DFT results

DFT (LDA) predicts that CoAgSn2 (P-3m1) has an average DOS within approximately ±0.2 eV of the Fermi level of 0.671 states/eV per atom and a Fermi-surface average of v_F of 5.300 10⁵ m/s.
EV93 gives orthorhombic CaSrGeO4 (Cmcm, no. 63) (remark: doubtful) a directional harmonic mean hole mass ⟨1/m_h*⟩⁻¹ of 1.409 m₀.
LAK gives tetragonal PbNa2SiSe4 (I-42m, no. 121) a heat of formation of -0.83 eV atom⁻¹.
hybrid DFT (HSE06) predicts that tetragonal PtRu (P4/mmm, no. 123) (+2.25% [001]/[100] shear strain) has an average DOS within approximately ±0.2 eV of the Fermi level of 0.897 states/eV per atom, a Fermi-surface average of v_F of 7.379 10⁵ m/s, a total energy per atom referenced to zero strain of 5.052 meV per atom and a shearing stress of 4.942 GPa.